A Ga atom (neighbours O at 1.86, 1.87, 1.95 and 2.17 Å; H at 1.75 Å; nearest metal Ga at 2.93 Å; 1.75 Å from the defect) at an O vacancy holding one H (charge +1; as H on metal; the missing O was bonded to 1 In, 1 Ga and 1 Zn; nearest metals Ga at 1.9 Å, In at 2.2 Å, Zn at 2.2 Å, Ga at 3.4 Å and Ga at 3.6 Å) in amorphous In-Ga-Zn oxide (In:Ga:Zn = 1:4:1) was studied in DFT (r2SCAN) (remark: not checked against measurements; a learned potential made the glass; without the cell's charged background, about 0.2 eV higher per unit of positive charge; with the core hole its sign may differ), where its Ga 1s XPS binding energy shift (initial-state approximation) referenced to the mean of all Ga sites in the defect-free film equals 0.65 eV and its initial-state Ga 1s core-level binding energy shift relative to the same atom in the defect-free structure equals 0.59 eV.
Within DFT (r2SCAN), a Ga atom (bonded to 4 O; 2.66 Å from the defect) at interstitial H (charge -1; as a hydroxyl; nearest metals Zn at 2.4 Å, Ga at 2.4 Å, Ga at 2.5 Å, Ga at 2.7 Å and In at 2.9 Å) in amorphous indium gallium zinc oxide with an atomic ratio of In:Ga:Zn = 3:2:1 (remark: not checked against measurements; a learned potential made the glass; metals trap two of the electrons, and in HSE06 such forms are almost never as stable as charge +1; includes a lasting rearrangement of the glass; without the cell's charged background, about 0.2 eV higher per unit of positive charge; with the core hole its sign may differ) is found to have a Ga 1s XPS binding energy shift (initial-state approximation) referenced to the mean of all Ga sites in the defect-free film of -0.25 eV and an initial-state Ga 1s core-level binding energy shift relative to the same atom in the defect-free structure of -0.01 eV.
A Ga atom (bonded to 5 O; 3.43 Å from the defect) at interstitial H (charge +1; as a hydroxyl; nearest metals Zn at 2.4 Å, Zn at 2.4 Å, Zn at 2.5 Å, In at 2.8 Å and Ga at 2.8 Å) in amorphous indium gallium zinc oxide with an atomic ratio of In:Ga:Zn = 1:3:6 was studied in DFT (r2SCAN) (remark: not checked against measurements; a learned potential made the glass; includes a lasting rearrangement of the glass; without the cell's charged background, about 0.2 eV higher per unit of positive charge; with the core hole its sign may differ), where its Ga 1s XPS binding energy shift (initial-state approximation) referenced to the mean of all Ga sites in the defect-free film equals -0.17 eV and its initial-state Ga 1s core-level binding energy shift relative to the same atom in the defect-free structure equals 0.17 eV.
Within DFT (r2SCAN), a Ga atom (bonded to 4 O; 3.53 Å from the defect) at an O vacancy with one H 4.2 Å away (charge -1; as H on metal; the missing O was bonded to 1 In and 3 Zn; the metals nearest to the vacant site are Ga at 1.5 Å, In at 1.8 Å, Zn at 2.5 Å, Zn at 2.6 Å and Zn at 3.3 Å) in amorphous indium gallium zinc oxide with an atomic ratio of In:Ga:Zn = 1:1:4 (remark: not checked against measurements; a learned potential made the glass; metals trap two of the electrons, and in HSE06 such forms are almost never as stable as charge +1; without the cell's charged background, about 0.2 eV higher per unit of positive charge; with the core hole its sign may differ) is found to have a Ga 1s XPS binding energy shift (initial-state approximation) referenced to the mean of all Ga sites in the defect-free film of 0.05 eV and an initial-state Ga 1s core-level binding energy shift relative to the same atom in the defect-free structure of -0.03 eV.
Within DFT (r2SCAN), a Ga atom (bonded to 4 O; 2.40 Å from the defect) at interstitial H (charge +1; as a hydroxyl; nearest metals Ga at 2.4 Å, In at 2.6 Å, Ga at 2.7 Å, Ga at 2.9 Å and Ga at 3.0 Å) in amorphous oxide of In and Ga in the atomic ratio 1:5 (remark: not checked against measurements; a learned potential made the glass; without the cell's charged background, about 0.2 eV higher per unit of positive charge; with the core hole its sign may differ) is found to have a Ga 1s XPS binding energy shift (initial-state approximation) referenced to the mean of all Ga sites in the defect-free film of 0.40 eV and an initial-state Ga 1s core-level binding energy shift relative to the same atom in the defect-free structure of 0.19 eV.
A Ga atom (bonded to 4 O; 3.44 Å from the defect) at an O vacancy with one H 3.4 Å away (charge +1; as H on metal; the missing O was bonded to 2 Ga and 1 Zn; the metals nearest to the vacant site are Ga at 1.7 Å, Ga at 2.0 Å, Zn at 2.1 Å, Ga at 3.3 Å and Zn at 3.4 Å) in amorphous oxide of Ga and Zn in the atomic ratio 2:1 was studied in DFT (r2SCAN) (remark: not checked against measurements; a learned potential made the glass; without the cell's charged background, about 0.2 eV higher per unit of positive charge; with the core hole its sign may differ), where its Ga 1s XPS binding energy shift (initial-state approximation) referenced to the mean of all Ga sites in the defect-free film equals -0.03 eV and its initial-state Ga 1s core-level binding energy shift relative to the same atom in the defect-free structure equals -0.18 eV.
A Ga atom (bonded to 4 O; 3.25 Å from the defect) at an O vacancy holding one H (charge -1; as H on metal; the missing O was bonded to 2 In, 1 Ga and 1 Zn; nearest metals In at 1.8 Å, Zn at 1.9 Å, Ga at 2.3 Å, In at 2.6 Å and Zn at 3.0 Å) in amorphous InGaZnO4 was studied in DFT (r2SCAN) (remark: not checked against measurements; a learned potential made the glass; it may ionize in a larger cell; metals trap two of the electrons, and in HSE06 such forms are almost never as stable as charge +1; without the cell's charged background, about 0.2 eV higher per unit of positive charge; with the core hole its sign may differ), where its Ga 1s XPS binding energy shift (initial-state approximation) referenced to the mean of all Ga sites in the defect-free film equals -0.04 eV and its initial-state Ga 1s core-level binding energy shift relative to the same atom in the defect-free structure equals 0.03 eV.
A Ga atom (bonded to 4 O; 3.13 Å from the defect) at an O vacancy (charge 0; the missing O was bonded to 1 In, 1 Ga and 2 Zn; nearest metals Ga at 1.6 Å, In at 1.6 Å, Zn at 2.7 Å, Zn at 2.9 Å and Ga at 3.1 Å) in amorphous In-Ga-Zn oxide (In:Ga:Zn = 1:1:2) was studied in DFT (r2SCAN) (remark: not checked against measurements; a learned potential made the glass; with the core hole its sign may differ), where its Ga 1s XPS binding energy shift (initial-state approximation) referenced to the mean of all Ga sites in the defect-free film equals 0.11 eV and its initial-state Ga 1s core-level binding energy shift relative to the same atom in the defect-free structure equals -0.13 eV.
Within DFT (r2SCAN), a Ga atom (neighbours O at 1.81, 1.85 and 1.85 Å; H at 1.62 Å; nearest metal Ga at 3.09 Å; 1.62 Å from the defect) at an O vacancy holding two H (charge 0; as two H on metals; the missing O was bonded to 3 Ga; nearest metals Ga at 1.8 Å, Ga at 2.1 Å, Ga at 2.2 Å, Ga at 3.1 Å and Zn at 3.4 Å) in amorphous oxide of Ga and Zn in the atomic ratio 5:1 (remark: not checked against measurements; a learned potential made the glass; with the core hole its sign may differ) is found to have a Ga 1s XPS binding energy shift (initial-state approximation) referenced to the mean of all Ga sites in the defect-free film of -0.07 eV and an initial-state Ga 1s core-level binding energy shift relative to the same atom in the defect-free structure of 0.37 eV.
Within DFT (r2SCAN), a Ga atom (bonded to 4 O; 3.74 Å from the defect) at an O vacancy (charge +2; the missing O was bonded to 1 In and 2 Ga; nearest metals Ga at 2.0 Å, In at 2.0 Å, Ga at 3.0 Å, Ga at 3.1 Å and Ga at 3.5 Å) in amorphous indium gallium zinc oxide with an atomic ratio of In:Ga:Zn = 2:3:1 (remark: not checked against measurements; a learned potential made the glass; without the cell's charged background, about 0.2 eV higher per unit of positive charge; with the core hole its sign may differ) is found to have a Ga 1s XPS binding energy shift (initial-state approximation) referenced to the mean of all Ga sites in the defect-free film of 0.60 eV and an initial-state Ga 1s core-level binding energy shift relative to the same atom in the defect-free structure of 0.50 eV.
Within DFT (r2SCAN), a Ga atom (bonded to 5 O; to 4 O without the defect; 3.79 Å from the defect) at an O vacancy with one H 3.3 Å away (charge -1; as H on metal; the missing O was bonded to 1 In and 2 Ga; the metals nearest to the vacant site are In at 1.5 Å, Ga at 1.7 Å, Ga at 2.7 Å, Ga at 3.5 Å and In at 3.7 Å) in amorphous oxide of In and Ga in the atomic ratio 1:1 (remark: not checked against measurements; a learned potential made the glass; metals trap two of the electrons, and in HSE06 such forms are almost never as stable as charge +1; without the cell's charged background, about 0.2 eV higher per unit of positive charge; with the core hole its sign may differ) is found to have a Ga 1s XPS binding energy shift (initial-state approximation) referenced to the mean of all Ga sites in the defect-free film of -0.17 eV and an initial-state Ga 1s core-level binding energy shift relative to the same atom in the defect-free structure of -0.18 eV.
Within DFT (r2SCAN), a Ga atom (bonded to 5 O; 3.96 Å from the defect) at an O vacancy (charge +2; the missing O was bonded to 4 Zn; nearest metals Zn at 2.2 Å, Zn at 2.6 Å, Zn at 2.8 Å, Ga at 3.1 Å and Zn at 3.3 Å) in amorphous Ga-Zn oxide (Ga:Zn = 1:2) (remark: not checked against measurements; a learned potential made the glass; includes a lasting rearrangement of the glass; without the cell's charged background, about 0.2 eV higher per unit of positive charge; with the core hole its sign may differ) is found to have a Ga 1s XPS binding energy shift (initial-state approximation) referenced to the mean of all Ga sites in the defect-free film of 0.10 eV and an initial-state Ga 1s core-level binding energy shift relative to the same atom in the defect-free structure of 0.33 eV.
Within DFT (r2SCAN), a Ga atom (bonded to 4 O; 3.46 Å from the defect) at an O vacancy (charge +2; the missing O was bonded to 1 In and 2 Ga; nearest metals Ga at 2.6 Å, In at 2.7 Å, In at 2.9 Å, Ga at 2.9 Å and Ga at 3.5 Å) in amorphous oxide of In and Ga in the atomic ratio 2:1 (remark: not checked against measurements; a learned potential made the glass; includes a lasting rearrangement of the glass; without the cell's charged background, about 0.2 eV higher per unit of positive charge; with the core hole its sign may differ) is found to have a Ga 1s XPS binding energy shift (initial-state approximation) referenced to the mean of all Ga sites in the defect-free film of 0.24 eV and an initial-state Ga 1s core-level binding energy shift relative to the same atom in the defect-free structure of -0.14 eV.
A Ga atom (bonded to 4 O; 3.20 Å from the defect) at an O vacancy holding one H (charge +1; as H on metal; the missing O was bonded to 1 In, 1 Ga and 1 Zn; nearest metals Zn at 1.9 Å, In at 2.2 Å, In at 3.0 Å, Zn at 3.1 Å and Zn at 3.1 Å) in amorphous In-Ga-Zn oxide (In:Ga:Zn = 2:1:3) was studied in DFT (r2SCAN) (remark: not checked against measurements; a learned potential made the glass; includes a lasting rearrangement of the glass; without the cell's charged background, about 0.2 eV higher per unit of positive charge; with the core hole its sign may differ), where its Ga 1s XPS binding energy shift (initial-state approximation) referenced to the mean of all Ga sites in the defect-free film equals 0.05 eV and its initial-state Ga 1s core-level binding energy shift relative to the same atom in the defect-free structure equals 0.26 eV.
Within DFT (r2SCAN), a Ga atom (with a share of the trapped electrons; neighbours O at 1.85, 1.87 and 1.87 Å; nearest metal Zn at 2.48 Å; 1.28 Å from the defect) at an O vacancy (charge 0; the missing O was bonded to 2 Ga and 2 Zn; nearest metals Ga at 1.3 Å, Zn at 1.8 Å, Zn at 2.0 Å, Ga at 2.4 Å and Ga at 3.2 Å) in amorphous indium gallium zinc oxide with an atomic ratio of In:Ga:Zn = 1:2:1 (remark: not checked against measurements; a learned potential made the glass; includes a lasting rearrangement of the glass; with the core hole its sign may differ) is found to have a Ga 1s XPS binding energy shift (initial-state approximation) referenced to the mean of all Ga sites in the defect-free film of 0.18 eV and an initial-state Ga 1s core-level binding energy shift relative to the same atom in the defect-free structure of 0.23 eV.
Within DFT (r2SCAN), a Ga atom (bonded to 4 O and 1 H; to 4 O without the defect; 1.78 Å from the defect) at an O vacancy holding one H (charge +1; as H on metal; the missing O was bonded to 1 Ga and 2 Zn; nearest metals Zn at 2.0 Å, Ga at 2.1 Å, Zn at 2.3 Å, Ga at 2.9 Å and Ga at 3.2 Å) in amorphous oxide of Ga and Zn in the atomic ratio 1:1 (remark: not checked against measurements; a learned potential made the glass; without the cell's charged background, about 0.2 eV higher per unit of positive charge; with the core hole its sign may differ) is found to have a Ga 1s XPS binding energy shift (initial-state approximation) referenced to the mean of all Ga sites in the defect-free film of 0.60 eV and an initial-state Ga 1s core-level binding energy shift relative to the same atom in the defect-free structure of 0.64 eV.